{"formula": "methylated amorphous SiO2 (a model of SiOCH), with 2.8 Si-CH3 and 1.4 OH per nm²", "case": "reaction C5HF6O2* + H2 → Hhfac + H* at a full inhibitor layer of hexafluoroacetylacetone (enol) (bound by Hhfac + OH* → C5HO2F6* + H2O; 0.7 per nm²), 1.45 nm² cell, gas at 10 Pa", "xc": "transition-state theory on rev-vdW-DF2//r2SCAN+rVV10", "remark": "r2SCAN+rVV10 missed its lab check on layers' densities and losses; one patch of a glass that a learned potential made; the slab may have a lower form", "activation energy for reaction out of the adsorbed state from the Arrhenius equation at 250 °C [eV]": 1.67, "log10[k(250 °C)/s⁻¹] for the adsorbed precursor state reacting": -7.3, "log10 of the backward rate constant (s⁻¹) at 250 °C": 0.0, "log10 γ (γ = reaction probability per collision) at 250 °C": -19.8}
{"formula": "clean Cu(111)", "case": "reaction Hf(NMe2)4 → C8H23HfN4* + H* (by C-H scission; Hf(NMe2)4 = tetrakis(dimethylamido)hafnium) at a full inhibitor layer of HCOOH (bound by HCOOH → CHO2* + ½ H2; 6.7 per nm²), in-plane cell area 1.48 nm², pressure of the gas 10 Pa", "xc": "transition-state theory on optB88-vdW//r2SCAN+rVV10", "remark": "not checked against measurements; an unconfirmed saddle; the inhibitors move aside, over an unknown barrier; with estimated vibrations", "activation energy for reaction out of the adsorbed state from the Arrhenius equation at 250 °C [eV]": 0.55, "log10[k(250 °C)/s⁻¹] for the adsorbed precursor state reacting": 7.8, "log10 of the backward rate constant (s⁻¹) at 250 °C": 5.0, "log10 γ (γ = reaction probability per collision) at 250 °C": -4.5}